We ran r2SCAN+D3(BJ) on a (110)-oriented surface of zincblende AlN (4.7 Å thin film) and found that its ionization potential is 5.4 eV. In the lab, AlN (P63mc) shows an ionisation energy of 9.5 eV (air-exposed epitaxial film, unchanged after sputter and anneal, synchrotron ARUPS).

When a (110)-oriented surface of TiCoBi in F-43m, #216 (4.2 Å thin film) is calculated with DFT (PBEsol), the ionization potential is 4.1 eV.

When a (11-20)-oriented surface of V2MnCoSb2 in R3m, #160 (8.3 Å thin film) is calculated with r2SCAN meta-GGA (remark: doubtful), the ionization potential is 4.3 eV.

When a 2D sheet of MoSe2 is calculated with r2SCAN meta-GGA, the ionization potential is 5.6 eV.